Computed values

Ga2Te3 (gallium(III) telluride) in Imm2, #44 was studied in vdW-DF-C09, where its bulk modulus equals 39 GPa.

Within MACE-MPA-0 (machine-learned potential), the Rh-Zn compound Rh3Zn2 in R-3m, #166 is found to have a bulk modulus of 135 GPa.

MgSn4N5 in Immm was studied in r2SCAN, where its bulk modulus equals 142 GPa.

Within r2SCAN, the Ta-Nb-Ni-Al compound TaNbNiAl5 in Pmm2, #25 is found to have a bulk modulus of 144 GPa.

CuIn5S4Se4 in P-42m, #111 was studied in SevenNet-0 (machine-learned potential), where its bulk modulus equals 30 GPa.

the scandium indium aluminum nitride ScIn3AlN5 in Imm2, #44 was studied in PBEsol, where its bulk modulus equals 149 GPa.

the Zr-Ti-Ir compound ZrTiIr in Imma, #74 was studied in PET-MAD-S 1.6 (machine-learned potential), where its bulk modulus equals 131 GPa.

Within MACE-MPA-0 (machine-learned potential), the Cu-Co-Al compound Cu2CoAl4 in P4/mmm, #123 is found to have a bulk modulus of 131 GPa.

Within PET-OMAD-S (machine-learned potential), LiAlS2 (lithium aluminum disulfide) in I-42d, #122 is found to have a bulk modulus of 46 GPa.

Within r2SCAN, MgSiCo2 in Fm-3m is found to have a bulk modulus of 188 GPa.

YHfTi2N4 in P2/m was studied in PET-OMat-S (machine-learned potential), where its bulk modulus equals 221 GPa.

Within r2SCAN, the Lu-Ru-Zn compound Lu3Ru2Zn4 in C2/m, #12 is found to have a bulk modulus of 95 GPa.

Ga4BNP4 in R3m, #160 was studied in MACE-MPA-0 (machine-learned potential), where its bulk modulus equals 85 GPa.

Within r2SCAN, GeSi5C6 in P-4m2, #115 is found to have a bulk modulus of 221 GPa.

Within HSE06, the Mg-Zn-La-In compound MgZnLa2In2 in Immm, #71 is found to have a bulk modulus of 48 GPa.

BaBiLiSSe2 in Cmcm, #63 was studied in SevenNet-l3i5+D3(BJ) (machine-learned potential), where its bulk modulus equals 46 GPa.

Within PBEsol, the aluminum iron nickel carbide AlFeNi2C in P4/mmm, #123 is found to have a bulk modulus of 217 GPa.

Within PBEsol, the Mg-In-Ga-Sn compound MgIn2GaSn2 in Ibam, #72 is found to have a bulk modulus of 44 GPa.

the gold nickel antimonide Au5NiSb in P4/mmm, #123 was studied in PET-OMat-S (machine-learned potential), where its bulk modulus equals 105 GPa.

Within SevenNet-0+D3(BJ) (machine-learned potential), Ba2SnOS3 in Immm is found to have a bulk modulus of 54 GPa.

Within PET-OMat-S (machine-learned potential), the Mo-Co-Ni compound Mo3Co2Ni in P-6m2, #187 (remark: doubtful: the cell is unstable against strain in DFT) is found to have a bulk modulus of 222 GPa.

Ga3In3P2Sb4 in Cm, #8 was studied in PET-OMAD-S (machine-learned potential), where its bulk modulus equals 50 GPa.

Within PET-MAD-S 1.6 (machine-learned potential), the La-Ru-Sn compound LaRuSn in P4/nmm, #129 is found to have a bulk modulus of 61 GPa.

hcp Ru in P63/mmc was studied in EAM (force field), where its bulk modulus equals 461 GPa. Measurements on Ru (P63/mmc) find a bulk modulus of 310.6 GPa (single crystal, 298 K, Reuss value from single-crystal elastic constants).

the vanadium germanide V3Ge in Cmcm, #63 was studied in PET-OMAD-S (machine-learned potential), where its bulk modulus equals 179 GPa. Experimentally, V3Ge (A15, Pm-3n) has a bulk modulus of 176.7 GPa (4 K, adiabatic).

Within SevenNet-l3i5+D3(BJ) (machine-learned potential), Ba2AlNbO6 in Fm-3m is found to have a bulk modulus of 166 GPa.

the tantalum copper silicide TaCuSi in P63/mmc, #194 was studied in HSE12s, where its bulk modulus equals 202 GPa.

Within PET-OMat-S (machine-learned potential), the Ru-Pt-Ni compound Ru6PtNi2 in P-3m1, #164 is found to have a bulk modulus of 252 GPa.

the Fe-Ga-In compound FeGaIn in Pmmm, #47 was studied in MACE-MPA-0 (machine-learned potential), where its bulk modulus equals 85 GPa.

the Pd-Al compound Pd3Al7 in Im-3m, #229 was studied in SevenNet-l3i5 (machine-learned potential), where its bulk modulus equals 121 GPa.

Within SevenNet-l3i5+D3(BJ) (machine-learned potential), Mg2SnTe4 in I-42m (remark: doubtful: it relaxed to a cell whose proportions differ from the given one's by over 8%) is found to have a bulk modulus of 17 GPa.

the yttrium silver silicide YAg2Si2 in I4/mmm, #139 was studied in PBEsol, where its bulk modulus equals 113 GPa.